{"compound": "glassy Hf₀.₆₅Ti₀.₁₉La₀.₁₆Ox", "method": "r²SCAN with HSE06's shift", "remark": "a learned potential made the glass", "computed optical band gap (Tauc) [eV]": 4.40, "refractive index (633 nm)": 2.114}
{"compound": "glassy Zn₀.₅₃Sn₀.₃₉Zr₀.₀₈Ox", "method": "r2SCAN", "remark": "a learned potential made the glass", "low-frequency dielectric constant": 14.8}
{"compound": "glassy Ge–Si–As–Te–Se (18 at.% Ge, 11 at.% Si, 27 at.% As, 21.6 at.% Te and 22.4 at.% Se)", "method": "a learned potential", "ρ_mass [g/cm^3]": 4.486, "atomic number density ρ_0 [atoms/nm³]": 33.10, "average coordination number": 2.876}
{"compound": "glassy TaZnOx (Ta:Zn = 76:24)", "method": "r²SCAN+rVV10", "remark": "a learned potential made the glass", "mass density ρ_m [g/cm^3]": 7.565, "Young's modulus [GPa]": 99.9, "average cation coordination": 5.35, "average distance between bonded atoms [angstrom]": 1.969, "energy of formation from the elements [eV atom⁻¹]": -2.81}
{"compound": "glassy Hf₀.₄Zr₀.₄Ba₀.₂Ox", "method": "r²SCAN+rVV10", "remark": "a learned potential made the glass", "mass density ρ_m [g/cm^3]": 6.847, "Young's modulus [GPa]": 103, "average cation coordination": 6.50, "average distance between bonded atoms [angstrom]": 2.272, "energy of formation from the elements [eV atom⁻¹]": -3.63}
{"compound": "glassy germanium silicon tellurium oxide (Ge/(Ge+Si+Te) = 0.27, Si/(Ge+Si+Te) = 0.23)", "method": "r2SCAN", "remark": "a learned potential made the glass", "low-frequency dielectric constant": 11.7}
{"compound": "amorphous Ta87Sc13 oxide", "method": "r2SCAN", "remark": "a learned potential made the glass", "low-frequency dielectric constant": 17.5}
{"compound": "glassy Ge–As–Se–S (27 at.% Ge, 27 at.% As, 20 at.% Se and 26 at.% S)", "method": "r2SCAN", "remark": "a learned potential made the glass", "low-frequency dielectric constant": 11.0}
{"compound": "glassy Si-B-O-N (cation ratio Si:B = 72:28, N/(N+O) = 0.24)", "method": "r²SCAN with HSE06's shift", "remark": "a learned potential made the glass", "computed optical band gap (Tauc) [eV]": 5.13, "refractive index (633 nm)": 1.557}
{"compound": "amorphous Si75Al20Li5 oxide", "method": "r2SCAN", "remark": "a learned potential made the glass", "low-frequency dielectric constant": 4.91}
{"compound": "glassy Hf₀.₃₈La₀.₃₃Si₀.₂₉Ox", "method": "r2SCAN", "remark": "a learned potential made the glass", "low-frequency dielectric constant": 16.8}
{"compound": "glassy Ta₀.₇₃Ti₀.₁₇Si₀.₁Ox", "method": "r²SCAN+rVV10", "remark": "a learned potential made the glass", "mass density ρ_m [g/cm^3]": 6.644, "Young's modulus [GPa]": 99.8, "average cation coordination": 5.49, "average distance between bonded atoms [angstrom]": 1.928, "energy of formation from the elements [eV atom⁻¹]": -3.06}
{"compound": "glassy Ge–As–P–Se (31 at.% Ge, 26 at.% As, 12 at.% P and 31 at.% Se)", "method": "r²SCAN with HSE06's shift", "remark": "a learned potential made the glass", "refractive index (1550 nm)": 3.697}
{"compound": "amorphous B35Si28H27N10 at 2.365 g/cm³", "method": "r2SCAN", "remark": "a learned potential made the glass", "low-frequency dielectric constant": 12.9}
{"compound": "glassy Zr-La-O-N (cation ratio Zr:La = 90:10, N/(N+O) = 0.39)", "method": "r²SCAN+rVV10", "remark": "a learned potential made the glass", "mass density ρ_m [g/cm^3]": 5.605, "Young's modulus [GPa]": 134, "average cation coordination": 5.99, "average distance between bonded atoms [angstrom]": 2.191, "energy of formation from the elements [eV atom⁻¹]": -2.85}
{"compound": "amorphous In38Sn36Ga18Al8 oxide", "method": "r²SCAN+rVV10", "remark": "a learned potential made the glass", "mass density ρ_m [g/cm^3]": 6.326, "Young's modulus [GPa]": 119, "average cation coordination": 5.54, "average distance between bonded atoms [angstrom]": 2.065, "energy of formation from the elements [eV atom⁻¹]": -1.92}
{"compound": "amorphous In48Sn33W19 oxide", "method": "r²SCAN+rVV10", "remark": "a learned potential made the glass", "mass density ρ_m [g/cm^3]": 6.889, "Young's modulus [GPa]": 96.4, "average cation coordination": 5.83, "average distance between bonded atoms [angstrom]": 2.080, "energy of formation from the elements [eV atom⁻¹]": -1.89}
{"compound": "amorphous As27Ge18Te28.6Se26.4", "method": "r²SCAN+D3", "remark": "a learned potential made the glass", "form. energy [eV atom⁻¹]": -0.00313}
{"compound": "amorphous Al35Zn35In30 oxide", "method": "r²SCAN+rVV10", "remark": "a learned potential made the glass", "mass density ρ_m [g/cm^3]": 5.179, "Young's modulus [GPa]": 115, "average cation coordination": 4.67, "average distance between bonded atoms [angstrom]": 1.981, "energy of formation from the elements [eV atom⁻¹]": -2.25}
{"compound": "amorphous Hf68Zr17Al10Si5 oxide", "method": "r2SCAN", "remark": "a learned potential made the glass", "low-frequency dielectric constant": 18.5}
{"compound": "amorphous As26Se43S31", "method": "r²SCAN with HSE06's shift", "remark": "a learned potential made the glass", "refractive index (1550 nm)": 2.582}
{"compound": "amorphous La48Ti31Nb21 oxide", "method": "r2SCAN", "remark": "a learned potential made the glass", "low-frequency dielectric constant": 24.0}
{"compound": "glassy SiAlZrOx (Si:Al:Zr = 76:17:7)", "method": "r²SCAN+rVV10", "remark": "a learned potential made the glass", "mass density ρ_m [g/cm^3]": 2.468, "Young's modulus [GPa]": 67.7, "average cation coordination": 4.03, "average distance between bonded atoms [angstrom]": 1.671, "energy of formation from the elements [eV atom⁻¹]": -3.01}
{"compound": "amorphous Al60Zr29La11 oxide", "method": "r²SCAN+rVV10", "remark": "a learned potential made the glass", "mass density ρ_m [g/cm^3]": 4.383, "Young's modulus [GPa]": 126, "average cation coordination": 5.39, "average distance between bonded atoms [angstrom]": 2.026, "energy of formation from the elements [eV atom⁻¹]": -3.42}